Computed values

Q: What does r2SCAN give for YBiTeO6 (space group P-31c)?
A: The density-of-states mass of conduction electrons is 0.77 mₑ, the effective density of states at the conduction band edge at room temperature is 1.7e+19 cm⁻³, the energy distance from the lowest conduction band to the next is 1.00 eV, the effective mass (holes) is 0.63 mₑ, the hole DOS effective mass is 0.61 mₑ and the effective valence band density of states (300 K) is 1.2e+19 cm⁻³.

Task: estimate the r2SCAN+U+rVV10 result for CrCl3·6H2O (space group #15).
Answer: average chromium spin moment with its induced spin polarisation included 3 Bohr magnetons

Task: estimate the r2SCAN result for RuIrGa2 (space group P4/mmm).
Answer: mean interband ε″ (800–2500 nm) 9.7

Task: estimate the r2SCAN+rVV10 result for RbKGeSeS2 (space group C2/m).
Answer: average net Bader charge per Rb atom 0.82 e, average net Bader charge per K atom 0.83 e, average net Bader charge per Ge atom 1.31 e, average net Bader charge per Se atom -0.97 e and average net Bader charge per S atom -1.00 e

Task: estimate the r2SCAN result for Zn4RhBa (space group #51).
Answer: absorptive part of the interband relative permittivity at 3 eV 9.2 and absorptive part of the interband relative permittivity at 5 eV 5.3

Q: What does r2SCAN+U+rVV10 shifted to the HSE06 gap give for Li2Mn2Cl7 (space group C2/m)?
A: The principal refractive index at 589 nm (18° from a) is 0.21, the refractive index at 589 nm for light polarized along b is 1.49 and the refractive index n for 589 nm light polarised at 21° to the c axis is 1.56.

Q: What does r2SCAN give for CuNi2Hf2 (space group #127)?
A: The 450 nm reflectance is 47 %, the 550 nm reflectance is 54 %, the 633 nm reflectance is 56 % and the 650 nm reflectance is 56 %.

Task: estimate the r2SCAN+rVV10 result for In3Tl2CsBr6 (space group #12).
Answer: hole mass along an axis tilted 25° from [101] 0.48 mₑ, hole mass along an axis tilted 12° from [10−1] 1.2 mₑ and hole effective mass along [010] 1.2 mₑ

Q: What does r2SCAN give for Zr3YC2S2 (space group #156)?
A: The real part of the dielectric function at 633 nm is 3.8 and the imaginary part of the dielectric function at 633 nm is 8.2.

Q: What does r2SCAN+rVV10 give for Ag2TeSeS2 (space group #9)?
A: The energy separation ΔE to the next valence band is 0.07 eV.

Task: estimate the r2SCAN+U result for PuUKCl6 (space group #163).
Answer: magnetic polarization J 0.34 T

Task: estimate the r2SCAN+rVV10 result for C16H22O2 (space group P-1).
Answer: bulk/shear modulus ratio 1.95, longitudinal sound velocity vL 3.86 km/s, shear sound velocity 2.13 km/s, mean acoustic wave velocity 2.37 km/s, characteristic Debye temperature Θ 350 K and theoretical minimum κL 1.1 W/mK

Task: estimate the r2SCAN+rVV10 result for TlIn2GaCl6 (space group R3).
Answer: theoretical bandgap energy 2.5 eV

Q: What does r2SCAN give for Mg4Ca5Sr (space group #123)?
A: The average atomic basin volume of strontium from Bader analysis is 34.7 Å3, the average atomic basin volume of calcium from Bader analysis is 24.4 Å3 and the average atomic basin volume of magnesium from Bader analysis is 48.2 Å3.

Q: What does r2SCAN give for Al9Pd2Ba (space group #191)?
A: The theoretical bandgap energy is 0.0 eV.

Q: What does r2SCAN+rVV10 give for C9H10ClN3O5Ru (space group P-1)?
A: The average atomic basin volume of ruthenium from Bader analysis is 13.1 Å3, the average atomic basin volume of carbon from Bader analysis is 8.9 Å3, the average atomic basin volume of oxygen from Bader analysis is 17.0 Å3, the average atomic basin volume of nitrogen from Bader analysis is 12.1 Å3, the average atomic basin volume of hydrogen from Bader analysis is 5.6 Å3 and the average atomic basin volume of chlorine from Bader analysis is 31.6 Å3.